Relaxed structures from a DFT study of these cases:
- a 2-atom Fe cluster on bare rutile TiO2(110)
- a single Fe adatom on bare rutile TiO2(110)
- a 3-atom Fe cluster on bare rutile TiO2(110)
- a 4-atom Fe cluster on bare rutile TiO2(110)
- a 5-atom Fe cluster on bare rutile TiO2(110)
- a 6-atom Fe cluster on bare rutile TiO2(110)

They can include metastable forms and reference structures, such as a clean host or a free molecule. Learned potentials proposed many of the starting structures, and made any amorphous part.

A slab (Fe4H12O78Ti36, net moment 10.7 μB), relaxed in PBEsol with the first 54 atoms held:
130
Lattice="10.9719 0 0 3.3121 10.4601 0 0 0 28.6" pbc="T T F"
H 0.693 0.504 2
H 3.074 2.247 2
H 5.455 3.991 2
H 7.836 5.734 2
H 10.216 7.477 2
H 12.597 9.221 2
H 6.2 1.511 2.433
O 2.484 1.582 2.391
O 4.865 3.325 2.391
H 8.581 3.255 2.433
H 10.962 4.998 2.433
O 7.245 5.068 2.391
H 2.371 6.741 2.433
O 9.626 6.812 2.391
H 4.751 8.485 2.433
O 12.007 8.555 2.391
H 7.132 10.228 2.433
O 3.415 10.298 2.391
O 6.676 0.872 3.001
O 9.057 2.615 3.001
O 11.438 4.358 3.001
O 2.846 6.102 3.001
O 5.227 7.845 3.001
O 7.608 9.588 3.001
Ti 0 0 4.27
Ti 5.486 0 4.27
O 9.032 0.152 4.27
O 4.321 1.591 4.27
Ti 2.381 1.743 4.27
Ti 7.867 1.743 4.27
O 11.413 1.895 4.27
O 6.701 3.335 4.27
Ti 4.761 3.487 4.27
Ti 10.247 3.487 4.27
O 2.821 3.639 4.27
O 9.082 5.078 4.27
Ti 1.656 5.23 4.27
Ti 7.142 5.23 4.27
O 5.202 5.382 4.27
O 11.463 6.822 4.27
Ti 4.037 6.973 4.27
Ti 9.523 6.973 4.27
O 7.583 7.125 4.27
O 2.871 8.565 4.27
Ti 6.417 8.717 4.27
Ti 11.903 8.717 4.27
O 9.964 8.869 4.27
O 5.252 10.308 4.27
O 6.676 0.872 5.538
O 9.057 2.615 5.538
O 11.438 4.358 5.538
O 2.846 6.102 5.538
O 5.227 7.845 5.538
O 7.608 9.588 5.538
O 10.973 0.016 6.307
O 2.382 1.751 6.317
O 4.769 3.499 6.317
O 7.142 5.246 6.306
O 9.541 6.995 6.291
O 11.894 8.719 6.292
Ti 1.179 0.849 7.455
O 4.725 1.05 7.528
Ti 3.589 2.609 7.462
O 7.112 2.788 7.527
Ti 5.992 4.378 7.455
O 9.502 4.517 7.523
Ti 8.409 6.128 7.46
O 11.886 6.254 7.545
O 3.29 8.002 7.523
Ti 13.06 9.541 7.461
O 5.661 9.759 7.528
O 8.628 0.721 7.594
Ti 6.687 0.879 7.58
O 11.003 2.445 7.586
O 2.423 4.193 7.556
Ti 11.448 4.344 7.608
O 4.813 5.946 7.586
Ti 2.863 6.099 7.605
O 7.174 7.69 7.595
Ti 10.741 7.825 7.57
O 9.554 9.44 7.593
Ti 7.609 9.581 7.583
Ti 9.056 2.624 7.679
Ti 5.227 7.856 7.678
O 9.537 6.918 8.796
O 11.968 8.696 8.797
O 2.39 1.757 8.871
O 4.759 3.492 8.871
O 7.174 5.167 8.859
O 3.376 10.422 8.859
O 6.617 1.005 9.523
O 11.436 4.363 9.539
O 2.853 6.111 9.537
O 7.512 9.691 9.525
O 9.014 2.723 9.578
O 5.147 7.925 9.578
Ti 2.341 1.806 10.645
Ti 4.726 3.554 10.646
Ti 7.146 5.183 10.639
O 9.921 8.944 10.556
Ti 3.368 10.453 10.639
Ti 5.386 0.158 10.735
Ti 9.334 7.127 10.681
Ti 11.831 8.948 10.682
O 9.13 0.275 10.821
Ti 12.627 5.25 10.804
O 11.423 6.888 10.836
O 7.447 7.079 10.818
Ti 7.83 1.761 11.037
O 11.428 1.904 10.996
Ti 10.204 3.468 11.003
O 2.819 3.656 11.004
O 5.202 5.38 10.995
Ti 4.086 7.024 11.003
Ti 6.43 8.771 11.037
O 4.266 1.68 11.056
O 6.605 3.355 11.066
O 5.276 10.415 11.067
O 8.987 5.171 11.158
O 2.827 8.693 11.156
O 6.766 0.604 12.047
O 7.851 9.428 12.049
O 9.031 2.627 12.109
O 11.362 4.499 12.092
O 2.746 6.227 12.091
O 5.239 7.884 12.109
Fe 10.441 6.179 12.545
Fe 12.39 7.605 12.55
Fe 9.888 8.979 12.546
Fe 10.831 7.686 14.182

A slab (Fe4H12O78Ti36, net moment 10.6 μB), relaxed in rev-vdW-DF2 with the first 54 atoms held:
130
Lattice="10.9719 0 0 3.3121 10.4601 0 0 0 28.6" pbc="T T F"
H 0.693 0.504 2
H 3.074 2.247 2
H 5.455 3.991 2
H 7.836 5.734 2
H 10.216 7.477 2
H 12.597 9.221 2
H 6.2 1.511 2.433
O 2.484 1.582 2.391
O 4.865 3.325 2.391
H 8.581 3.255 2.433
H 10.962 4.998 2.433
O 7.245 5.068 2.391
H 2.371 6.741 2.433
O 9.626 6.812 2.391
H 4.751 8.485 2.433
O 12.007 8.555 2.391
H 7.132 10.228 2.433
O 3.415 10.298 2.391
O 6.676 0.872 3.001
O 9.057 2.615 3.001
O 11.438 4.358 3.001
O 2.846 6.102 3.001
O 5.227 7.845 3.001
O 7.608 9.588 3.001
Ti 0 0 4.27
Ti 5.486 0 4.27
O 9.032 0.152 4.27
O 4.321 1.591 4.27
Ti 2.381 1.743 4.27
Ti 7.867 1.743 4.27
O 11.413 1.895 4.27
O 6.701 3.335 4.27
Ti 4.761 3.487 4.27
Ti 10.247 3.487 4.27
O 2.821 3.639 4.27
O 9.082 5.078 4.27
Ti 1.656 5.23 4.27
Ti 7.142 5.23 4.27
O 5.202 5.382 4.27
O 11.463 6.822 4.27
Ti 4.037 6.973 4.27
Ti 9.523 6.973 4.27
O 7.583 7.125 4.27
O 2.871 8.565 4.27
Ti 6.417 8.717 4.27
Ti 11.903 8.717 4.27
O 9.964 8.869 4.27
O 5.252 10.308 4.27
O 6.676 0.872 5.538
O 9.057 2.615 5.538
O 11.438 4.358 5.538
O 2.846 6.102 5.538
O 5.227 7.845 5.538
O 7.608 9.588 5.538
O 10.975 0.013 6.317
O 2.385 1.75 6.326
O 4.769 3.497 6.326
O 7.144 5.244 6.316
O 9.536 6.993 6.304
O 11.897 8.723 6.305
Ti 1.161 0.876 7.473
O 4.726 1.049 7.548
Ti 3.569 2.636 7.485
Ti 5.971 4.404 7.473
O 9.5 4.517 7.549
Ti 8.389 6.151 7.485
O 3.29 8.004 7.548
Ti 13.043 9.568 7.487
O 8.63 0.719 7.621
Ti 6.671 0.898 7.609
O 11.005 2.445 7.608
O 7.112 2.787 7.551
O 2.424 4.192 7.576
Ti 11.432 4.366 7.636
O 4.812 5.944 7.608
Ti 2.848 6.121 7.633
O 11.885 6.255 7.561
O 7.175 7.687 7.621
Ti 10.72 7.854 7.59
O 9.555 9.438 7.617
Ti 7.596 9.6 7.612
O 5.661 9.758 7.551
Ti 9.041 2.638 7.718
Ti 5.218 7.874 7.718
O 9.543 6.919 8.834
O 11.964 8.691 8.835
O 2.391 1.756 8.904
O 4.76 3.491 8.904
O 7.169 5.172 8.89
O 3.373 10.428 8.889
O 6.617 0.999 9.564
O 9.016 2.718 9.621
O 11.435 4.37 9.577
O 2.846 6.113 9.576
O 5.152 7.921 9.621
O 7.517 9.69 9.566
O 9.924 8.941 10.639
Ti 2.345 1.801 10.689
Ti 4.73 3.549 10.689
Ti 7.143 5.19 10.676
Ti 9.365 7.102 10.731
Ti 11.846 8.91 10.733
Ti 3.362 10.457 10.676
Ti 5.391 0.15 10.787
O 9.116 0.258 10.875
Ti 12.629 5.247 10.855
O 11.424 6.886 10.908
O 7.467 7.088 10.871
O 11.428 1.907 11.041
O 5.199 5.381 11.04
O 4.267 1.678 11.108
Ti 7.83 1.759 11.102
O 6.613 3.356 11.114
Ti 10.203 3.469 11.06
O 2.817 3.658 11.055
Ti 4.084 7.025 11.06
Ti 6.431 8.77 11.103
O 5.272 10.409 11.115
O 8.991 5.155 11.18
O 2.841 8.684 11.176
O 6.752 0.626 12.122
O 7.834 9.448 12.124
O 9.036 2.622 12.183
O 11.361 4.503 12.158
O 2.743 6.23 12.157
O 5.241 7.878 12.183
Fe 10.446 6.181 12.701
Fe 12.382 7.597 12.707
Fe 9.885 8.981 12.658
Fe 10.804 7.717 14.344

A slab (Fe5H12O78Ti36, net moment 15.7 μB), relaxed in r2SCAN+rVV10 with the first 54 atoms held:
131
Lattice="10.9719 0 0 3.3121 10.4601 0 0 0 28.6" pbc="T T F"
H 0.693 0.504 2
H 3.074 2.247 2
H 5.455 3.991 2
H 7.836 5.734 2
H 10.216 7.477 2
H 12.597 9.221 2
H 6.2 1.511 2.433
O 2.484 1.582 2.391
O 4.865 3.325 2.391
H 8.581 3.255 2.433
H 10.962 4.998 2.433
O 7.245 5.068 2.391
H 2.371 6.741 2.433
O 9.626 6.812 2.391
H 4.751 8.485 2.433
O 12.007 8.555 2.391
H 7.132 10.228 2.433
O 3.415 10.298 2.391
O 6.676 0.872 3.001
O 9.057 2.615 3.001
O 11.438 4.358 3.001
O 2.846 6.102 3.001
O 5.227 7.845 3.001
O 7.608 9.588 3.001
Ti 0 0 4.27
Ti 5.486 0 4.27
O 9.032 0.152 4.27
O 4.321 1.591 4.27
Ti 2.381 1.743 4.27
Ti 7.867 1.743 4.27
O 11.413 1.895 4.27
O 6.701 3.335 4.27
Ti 4.761 3.487 4.27
Ti 10.247 3.487 4.27
O 2.821 3.639 4.27
O 9.082 5.078 4.27
Ti 1.656 5.23 4.27
Ti 7.142 5.23 4.27
O 5.202 5.382 4.27
O 11.463 6.822 4.27
Ti 4.037 6.973 4.27
Ti 9.523 6.973 4.27
O 7.583 7.125 4.27
O 2.871 8.565 4.27
Ti 6.417 8.717 4.27
Ti 11.903 8.717 4.27
O 9.964 8.869 4.27
O 5.252 10.308 4.27
O 6.676 0.872 5.538
O 9.057 2.615 5.538
O 11.438 4.358 5.538
O 2.846 6.102 5.538
O 5.227 7.845 5.538
O 7.608 9.588 5.538
O 2.394 1.727 6.298
O 4.791 3.477 6.279
O 7.155 5.215 6.273
O 9.553 6.962 6.283
O 11.918 8.707 6.301
O 3.333 10.451 6.3
O 8.642 0.699 7.536
Ti 1.235 0.855 7.452
O 11.018 2.446 7.543
Ti 3.634 2.657 7.467
O 2.42 4.194 7.524
Ti 8.3 6.086 7.471
Ti 10.708 7.781 7.48
O 3.288 7.992 7.529
O 9.56 9.419 7.548
Ti 13.1 9.565 7.456
O 5.678 9.753 7.548
Ti 6.697 0.826 7.611
O 4.757 1.021 7.555
Ti 9.087 2.6 7.634
O 7.129 2.746 7.577
Ti 6 4.316 7.553
Ti 11.443 4.335 7.633
O 9.525 4.497 7.562
O 4.806 5.952 7.554
Ti 2.865 6.079 7.645
O 11.891 6.25 7.56
O 7.18 7.687 7.56
Ti 5.224 7.818 7.58
Ti 7.621 9.601 7.643
O 7.197 5.202 8.738
O 2.364 1.753 8.843
O 4.727 3.482 8.783
O 9.57 6.978 8.809
O 11.944 8.724 8.848
O 3.319 10.441 8.848
O 9.132 2.537 9.548
O 2.834 6.104 9.547
O 5.145 7.913 9.514
O 6.738 0.778 9.553
O 11.503 4.316 9.56
O 7.606 9.642 9.552
Ti 2.357 1.691 10.63
O 7.621 7.158 10.588
Ti 3.296 10.407 10.65
O 6.714 3.282 10.673
Ti 4.769 3.421 10.741
Ti 7.185 5.228 10.67
O 5.224 5.376 10.697
Ti 9.595 7.02 10.67
Ti 11.971 8.744 10.65
Ti 7.851 1.644 10.815
Ti 6.359 8.717 10.779
O 4.238 1.517 10.931
O 9.18 5.125 10.873
Ti 3.984 6.926 10.905
O 11.412 1.831 11.045
Ti 10.243 3.398 11.007
Ti 12.505 5.194 10.968
O 11.503 6.852 11
O 10.044 8.873 10.999
O 5.245 10.308 11.024
O 9.069 0.149 11.086
O 2.774 3.516 11.15
O 2.902 8.546 11.097
Ti 8.759 10.403 11.076
O 6.573 1.093 12.113
O 8.856 2.875 12.139
O 11.388 4.361 12.123
O 2.955 5.912 12.129
O 5.432 7.556 12.088
O 7.689 9.343 12.121
Fe 7.525 7.244 12.575
Fe 6.373 3.174 12.678
Fe 5.728 5.504 12.714
Fe 8.384 4.917 12.782
Fe 3.705 4.179 12.882

A slab (Fe5H12O78Ti36, net moment 14 μB), relaxed in r2SCAN+rVV10 with the first 54 atoms held:
131
Lattice="10.9719 0 0 3.3121 10.4601 0 0 0 28.6" pbc="T T F"
H 0.693 0.504 2
H 3.074 2.247 2
H 5.455 3.991 2
H 7.836 5.734 2
H 10.216 7.477 2
H 12.597 9.221 2
H 6.2 1.511 2.433
O 2.484 1.582 2.391
O 4.865 3.325 2.391
H 8.581 3.255 2.433
H 10.962 4.998 2.433
O 7.245 5.068 2.391
H 2.371 6.741 2.433
O 9.626 6.812 2.391
H 4.751 8.485 2.433
O 12.007 8.555 2.391
H 7.132 10.228 2.433
O 3.415 10.298 2.391
O 6.676 0.872 3.001
O 9.057 2.615 3.001
O 11.438 4.358 3.001
O 2.846 6.102 3.001
O 5.227 7.845 3.001
O 7.608 9.588 3.001
Ti 0 0 4.27
Ti 5.486 0 4.27
O 9.032 0.152 4.27
O 4.321 1.591 4.27
Ti 2.381 1.743 4.27
Ti 7.867 1.743 4.27
O 11.413 1.895 4.27
O 6.701 3.335 4.27
Ti 4.761 3.487 4.27
Ti 10.247 3.487 4.27
O 2.821 3.639 4.27
O 9.082 5.078 4.27
Ti 1.656 5.23 4.27
Ti 7.142 5.23 4.27
O 5.202 5.382 4.27
O 11.463 6.822 4.27
Ti 4.037 6.973 4.27
Ti 9.523 6.973 4.27
O 7.583 7.125 4.27
O 2.871 8.565 4.27
Ti 6.417 8.717 4.27
Ti 11.903 8.717 4.27
O 9.964 8.869 4.27
O 5.252 10.308 4.27
O 6.676 0.872 5.538
O 9.057 2.615 5.538
O 11.438 4.358 5.538
O 2.846 6.102 5.538
O 5.227 7.845 5.538
O 7.608 9.588 5.538
O 2.41 1.733 6.281
O 4.773 3.475 6.276
O 7.168 5.218 6.288
O 9.537 6.965 6.312
O 11.924 8.707 6.312
O 3.33 10.444 6.303
Ti 13.139 9.588 7.447
O 8.638 0.701 7.547
Ti 1.261 0.911 7.473
O 11.009 2.451 7.53
Ti 3.601 2.603 7.538
Ti 5.927 4.331 7.48
Ti 8.315 6.044 7.475
O 11.877 6.252 7.539
O 7.18 7.673 7.549
Ti 10.716 7.829 7.451
O 9.573 9.414 7.545
Ti 6.696 0.866 7.609
O 4.75 0.997 7.579
Ti 9.074 2.59 7.613
O 7.143 2.754 7.566
O 2.426 4.21 7.563
Ti 11.447 4.347 7.643
O 9.509 4.506 7.566
O 4.797 5.947 7.568
Ti 2.843 6.09 7.562
Ti 5.245 7.849 7.604
O 3.298 8.009 7.558
Ti 7.627 9.56 7.601
O 5.687 9.737 7.559
O 4.819 3.448 8.748
O 2.347 1.737 8.794
O 7.186 5.237 8.828
O 10.957 0.012 8.864
O 9.556 6.973 8.876
O 11.916 8.704 8.881
O 2.754 6.174 9.534
O 6.751 0.801 9.563
O 9.12 2.572 9.573
O 11.424 4.36 9.561
O 5.23 7.909 9.567
O 7.665 9.494 9.576
O 5.232 5.407 10.582
Ti 3.306 10.42 10.638
O 4.33 1.537 10.679
Ti 2.39 1.695 10.73
Ti 4.799 3.476 10.664
O 2.845 3.637 10.7
Ti 7.197 5.265 10.678
Ti 4.01 6.977 10.739
Ti 9.555 6.976 10.65
Ti 11.923 8.69 10.654
Ti 8.8 10.376 10.798
O 6.803 3.387 10.885
Ti 12.593 5.201 10.913
O 5.17 10.237 10.95
Ti 7.871 1.674 11.004
Ti 10.146 3.451 10.956
O 9.128 5.126 11.007
O 7.687 7.129 11.015
O 2.85 8.563 11.025
O 10.015 8.838 11.048
O 9.026 0.069 11.062
O 11.468 6.833 11.064
Ti 6.385 8.681 11.08
O 11.368 1.78 11.157
O 6.484 1.135 12.14
O 9.02 2.624 12.122
O 11.549 4.182 12.137
O 3.048 5.808 12.097
O 5.319 7.596 12.121
O 7.515 9.818 12.126
Fe 5.146 5.515 12.575
Fe 3.952 1.394 12.687
Fe 3.352 3.765 12.721
Fe 5.988 3.161 12.789
Fe 1.323 2.456 12.893

A slab (Fe5H12O78Ti36, net moment 15.9 μB), relaxed in r2SCAN+rVV10 with the first 54 atoms held:
131
Lattice="10.9719 0 0 3.3121 10.4601 0 0 0 28.6" pbc="T T F"
H 0.693 0.504 2
H 3.074 2.247 2
H 5.455 3.991 2
H 7.836 5.734 2
H 10.216 7.477 2
H 12.597 9.221 2
H 6.2 1.511 2.433
O 2.484 1.582 2.391
O 4.865 3.325 2.391
H 8.581 3.255 2.433
H 10.962 4.998 2.433
O 7.245 5.068 2.391
H 2.371 6.741 2.433
O 9.626 6.812 2.391
H 4.751 8.485 2.433
O 12.007 8.555 2.391
H 7.132 10.228 2.433
O 3.415 10.298 2.391
O 6.676 0.872 3.001
O 9.057 2.615 3.001
O 11.438 4.358 3.001
O 2.846 6.102 3.001
O 5.227 7.845 3.001
O 7.608 9.588 3.001
Ti 0 0 4.27
Ti 5.486 0 4.27
O 9.032 0.152 4.27
O 4.321 1.591 4.27
Ti 2.381 1.743 4.27
Ti 7.867 1.743 4.27
O 11.413 1.895 4.27
O 6.701 3.335 4.27
Ti 4.761 3.487 4.27
Ti 10.247 3.487 4.27
O 2.821 3.639 4.27
O 9.082 5.078 4.27
Ti 1.656 5.23 4.27
Ti 7.142 5.23 4.27
O 5.202 5.382 4.27
O 11.463 6.822 4.27
Ti 4.037 6.973 4.27
Ti 9.523 6.973 4.27
O 7.583 7.125 4.27
O 2.871 8.565 4.27
Ti 6.417 8.717 4.27
Ti 11.903 8.717 4.27
O 9.964 8.869 4.27
O 5.252 10.308 4.27
O 6.676 0.872 5.538
O 9.057 2.615 5.538
O 11.438 4.358 5.538
O 2.846 6.102 5.538
O 5.227 7.845 5.538
O 7.608 9.588 5.538
O 2.41 1.72 6.284
O 4.808 3.478 6.29
O 7.153 5.191 6.286
O 9.554 6.957 6.286
O 11.929 8.704 6.299
O 3.329 10.44 6.295
Ti 1.254 0.838 7.424
Ti 8.303 6.036 7.441
Ti 10.748 7.784 7.44
O 8.64 0.693 7.529
O 11.025 2.445 7.527
Ti 3.667 2.635 7.461
O 2.429 4.192 7.527
O 7.185 7.678 7.516
O 9.571 9.416 7.534
Ti 13.129 9.559 7.478
Ti 6.711 0.831 7.638
O 4.75 1 7.577
O 7.143 2.751 7.601
Ti 5.994 4.311 7.619
Ti 11.46 4.314 7.608
O 9.521 4.499 7.577
O 4.8 5.935 7.554
Ti 2.885 6.072 7.621
O 11.888 6.252 7.561
Ti 5.258 7.813 7.641
O 3.3 7.993 7.555
Ti 7.653 9.56 7.63
O 5.676 9.736 7.569
Ti 9.095 2.582 7.675
O 2.35 1.741 8.791
O 4.76 3.444 8.797
O 7.177 5.267 8.782
O 9.537 7.009 8.806
O 11.928 8.723 8.843
O 14.278 10.449 8.838
O 11.492 4.333 9.536
O 2.861 6.106 9.54
O 5.248 7.826 9.545
O 6.749 0.788 9.556
O 9.146 2.517 9.56
O 7.632 9.514 9.55
Ti 2.361 1.679 10.564
Ti 9.6 6.969 10.582
Ti 14.234 10.423 10.646
O 6.816 3.311 10.696
Ti 7.217 5.227 10.746
Ti 11.959 8.747 10.65
O 4.213 1.461 10.824
Ti 4.802 3.363 10.8
O 9.217 5.133 10.839
O 5.228 5.314 10.813
Ti 7.856 1.696 10.869
Ti 12.554 5.234 10.869
Ti 4.016 6.942 10.932
Ti 6.386 8.768 10.916
O 11.427 1.828 11.018
Ti 10.298 3.442 11.034
O 2.787 3.519 10.96
O 11.494 6.843 10.981
O 10.031 8.845 11.03
O 5.218 10.285 10.972
Ti 8.779 10.362 11.015
O 9.04 0.136 11.12
O 7.735 7.145 11.055
O 2.9 8.538 11.065
O 6.494 1.073 12.134
O 8.957 2.772 12.145
O 11.523 4.321 12.099
O 2.991 5.883 12.112
O 5.386 7.647 12.115
O 7.596 9.537 12.111
Fe 3.247 3.941 12.843
Fe 7.528 3.983 12.824
Fe 5.371 5.012 12.792
Fe 7.064 6.682 12.889
Fe 5.533 2.581 13.037

A slab (Fe5H12O78Ti36, net moment 14 μB), relaxed in r2SCAN+rVV10 with the first 54 atoms held:
131
Lattice="10.9719 0 0 3.3121 10.4601 0 0 0 28.6" pbc="T T F"
H 0.693 0.504 2
H 3.074 2.247 2
H 5.455 3.991 2
H 7.836 5.734 2
H 10.216 7.477 2
H 12.597 9.221 2
H 6.2 1.511 2.433
O 2.484 1.582 2.391
O 4.865 3.325 2.391
H 8.581 3.255 2.433
H 10.962 4.998 2.433
O 7.245 5.068 2.391
H 2.371 6.741 2.433
O 9.626 6.812 2.391
H 4.751 8.485 2.433
O 12.007 8.555 2.391
H 7.132 10.228 2.433
O 3.415 10.298 2.391
O 6.676 0.872 3.001
O 9.057 2.615 3.001
O 11.438 4.358 3.001
O 2.846 6.102 3.001
O 5.227 7.845 3.001
O 7.608 9.588 3.001
Ti 0 0 4.27
Ti 5.486 0 4.27
O 9.032 0.152 4.27
O 4.321 1.591 4.27
Ti 2.381 1.743 4.27
Ti 7.867 1.743 4.27
O 11.413 1.895 4.27
O 6.701 3.335 4.27
Ti 4.761 3.487 4.27
Ti 10.247 3.487 4.27
O 2.821 3.639 4.27
O 9.082 5.078 4.27
Ti 1.656 5.23 4.27
Ti 7.142 5.23 4.27
O 5.202 5.382 4.27
O 11.463 6.822 4.27
Ti 4.037 6.973 4.27
Ti 9.523 6.973 4.27
O 7.583 7.125 4.27
O 2.871 8.565 4.27
Ti 6.417 8.717 4.27
Ti 11.903 8.717 4.27
O 9.964 8.869 4.27
O 5.252 10.308 4.27
O 6.676 0.872 5.538
O 9.057 2.615 5.538
O 11.438 4.358 5.538
O 2.846 6.102 5.538
O 5.227 7.845 5.538
O 7.608 9.588 5.538
O 2.39 1.73 6.287
O 4.783 3.472 6.298
O 7.163 5.217 6.309
O 9.545 6.959 6.309
O 11.924 8.704 6.298
O 3.348 10.447 6.286
Ti 5.944 4.331 7.441
Ti 10.751 7.864 7.442
O 8.624 0.705 7.536
Ti 3.533 2.566 7.467
O 4.804 5.926 7.547
Ti 8.352 6.092 7.465
O 7.198 7.675 7.541
Ti 13.172 9.615 7.466
Ti 1.208 0.865 7.569
Ti 6.693 0.867 7.621
O 4.759 1.018 7.55
O 11.017 2.466 7.556
Ti 9.078 2.598 7.601
O 7.128 2.766 7.572
O 2.416 4.194 7.567
Ti 11.448 4.364 7.598
O 9.496 4.507 7.554
O 11.891 6.256 7.561
Ti 5.25 7.824 7.605
O 3.306 7.99 7.581
O 9.567 9.415 7.557
Ti 7.619 9.585 7.601
O 5.678 9.717 7.57
Ti 2.86 6.092 7.654
O 10.94 0.022 8.792
O 2.443 1.708 8.793
O 4.789 3.499 8.842
O 11.905 8.692 8.843
O 7.157 5.235 8.87
O 9.538 6.954 8.87
O 6.696 0.855 9.563
O 9.079 2.597 9.553
O 11.399 4.404 9.557
O 2.866 6.086 9.574
O 5.304 7.77 9.558
O 7.624 9.574 9.552
Ti 4.761 3.532 10.618
Ti 7.142 5.238 10.644
Ti 9.558 6.943 10.645
Ti 11.94 8.648 10.618
Ti 10.856 0.117 10.72
Ti 2.533 1.601 10.721
O 11.54 1.944 10.785
Ti 10.244 3.531 10.817
Ti 6.463 8.652 10.824
O 5.161 10.234 10.782
O 2.896 3.605 10.913
O 2.834 8.573 10.905
O 8.939 0.035 10.989
O 4.451 1.683 10.977
Ti 7.812 1.758 10.97
O 6.73 3.391 10.994
O 9.066 5.083 11.028
Ti 1.716 5.2 11.002
O 5.268 5.377 11.027
O 11.433 6.802 11.021
Ti 4.018 6.98 10.999
O 7.636 7.095 11.035
O 9.971 8.787 11
Ti 8.896 10.426 10.966
O 6.694 0.861 12.105
O 9.179 2.449 12.106
O 11.538 4.175 12.122
O 2.865 6.091 12.1
O 5.162 8.004 12.123
O 7.521 9.732 12.104
Fe 1.194 2.373 12.724
Fe 4.534 9.803 12.723
Fe 3.234 0.655 13.067
Fe 10.153 1.06 13.064
Fe 1.206 0.858 14.433

A slab (Fe5H12O78Ti36, net moment 14.7 μB), relaxed in r2SCAN+rVV10 with the first 54 atoms held:
131
Lattice="10.9719 0 0 3.3121 10.4601 0 0 0 28.6" pbc="T T F"
H 0.693 0.504 2
H 3.074 2.247 2
H 5.455 3.991 2
H 7.836 5.734 2
H 10.216 7.477 2
H 12.597 9.221 2
H 6.2 1.511 2.433
O 2.484 1.582 2.391
O 4.865 3.325 2.391
H 8.581 3.255 2.433
H 10.962 4.998 2.433
O 7.245 5.068 2.391
H 2.371 6.741 2.433
O 9.626 6.812 2.391
H 4.751 8.485 2.433
O 12.007 8.555 2.391
H 7.132 10.228 2.433
O 3.415 10.298 2.391
O 6.676 0.872 3.001
O 9.057 2.615 3.001
O 11.438 4.358 3.001
O 2.846 6.102 3.001
O 5.227 7.845 3.001
O 7.608 9.588 3.001
Ti 0 0 4.27
Ti 5.486 0 4.27
O 9.032 0.152 4.27
O 4.321 1.591 4.27
Ti 2.381 1.743 4.27
Ti 7.867 1.743 4.27
O 11.413 1.895 4.27
O 6.701 3.335 4.27
Ti 4.761 3.487 4.27
Ti 10.247 3.487 4.27
O 2.821 3.639 4.27
O 9.082 5.078 4.27
Ti 1.656 5.23 4.27
Ti 7.142 5.23 4.27
O 5.202 5.382 4.27
O 11.463 6.822 4.27
Ti 4.037 6.973 4.27
Ti 9.523 6.973 4.27
O 7.583 7.125 4.27
O 2.871 8.565 4.27
Ti 6.417 8.717 4.27
Ti 11.903 8.717 4.27
O 9.964 8.869 4.27
O 5.252 10.308 4.27
O 6.676 0.872 5.538
O 9.057 2.615 5.538
O 11.438 4.358 5.538
O 2.846 6.102 5.538
O 5.227 7.845 5.538
O 7.608 9.588 5.538
O 2.411 1.734 6.283
O 4.773 3.472 6.278
O 7.169 5.218 6.287
O 9.538 6.964 6.31
O 11.923 8.706 6.311
O 3.328 10.443 6.303
Ti 13.135 9.597 7.447
O 8.641 0.695 7.545
Ti 1.265 0.915 7.474
O 11.013 2.449 7.53
Ti 3.598 2.608 7.549
Ti 5.923 4.331 7.481
Ti 8.311 6.047 7.474
O 11.872 6.256 7.535
O 7.182 7.67 7.547
Ti 10.717 7.828 7.451
O 9.576 9.409 7.542
Ti 6.697 0.867 7.603
O 4.748 1 7.58
Ti 9.073 2.598 7.624
O 7.14 2.756 7.564
O 2.427 4.206 7.562
Ti 11.449 4.345 7.629
O 9.505 4.508 7.563
O 4.798 5.943 7.566
Ti 2.845 6.099 7.565
Ti 5.244 7.851 7.609
O 3.295 8.012 7.554
Ti 7.627 9.562 7.585
O 5.687 9.742 7.556
O 4.818 3.454 8.747
O 2.346 1.737 8.794
O 7.187 5.234 8.822
O 10.957 0.009 8.861
O 9.554 6.976 8.871
O 11.916 8.701 8.875
O 2.755 6.174 9.525
O 6.756 0.796 9.558
O 9.12 2.571 9.569
O 11.422 4.364 9.557
O 5.228 7.908 9.561
O 7.665 9.489 9.566
O 5.236 5.41 10.584
Ti 9.556 6.978 10.648
Ti 3.302 10.416 10.636
O 4.335 1.537 10.661
Ti 2.395 1.686 10.745
Ti 4.799 3.479 10.674
O 2.842 3.635 10.695
Ti 7.204 5.262 10.675
Ti 4.019 6.979 10.747
Ti 11.924 8.686 10.65
Ti 8.802 10.369 10.773
O 6.804 3.386 10.883
Ti 12.596 5.202 10.891
Ti 7.869 1.676 11.01
Ti 10.153 3.453 10.955
O 9.129 5.123 11.006
O 7.684 7.129 11.02
O 2.848 8.56 11.025
O 10.015 8.838 11.043
O 5.168 10.239 10.959
O 9.025 0.067 11.062
O 11.363 1.778 11.148
O 11.469 6.829 11.063
Ti 6.395 8.684 11.081
O 6.476 1.14 12.139
O 9.021 2.623 12.119
O 11.558 4.176 12.129
O 3.049 5.809 12.088
O 5.316 7.6 12.117
O 7.521 9.814 12.11
Fe 5.126 5.506 12.573
Fe 4.043 1.448 12.664
Fe 3.333 3.756 12.715
Fe 5.991 3.178 12.793
Fe 1.31 2.442 12.886
